| Formula | Symmetry | Case | Functional | Remark | Electronic density of states near the Fermi level (within about 0.2 eV) [states/eV per atom] |
|---|---|---|---|---|---|
| zirconium nitride ZrN | - | (10-10) surface slab, t ≈ 11 Å, outermost N atoms replaced with C | LDA | doubtful | 0.422 |
| hexagonal niobium rhenium silicide NbReSi (10-10) | P-62m | 17.7 Å slab | PBE | - | 0.563 |
| rock-salt ScN (110) | - | 7.9 Å slab | PBEsol | - | 0.134 |
| Ti | P6/mmm | (10-10) surface, 10.6 Å film | rev-vdW-DF2 | - | 1.305 |